Simulation summary

* CaRhZn (Pnma), (010)-oriented surface, 4.4 Å thick layer: DFT (PBEsol) DOS near E$_{F}$ (about ±0.2 eV) 0.439 states/eV per atom
* NbRhPt$_{3}$, (001)-oriented film, ~8 Å thick ({110} of the parent tetragonal lattice), outermost Nb replaced by Ti: HSE06 hybrid DFT DOS near E$_{F}$ (about ±0.2 eV) 0.515 states/eV per atom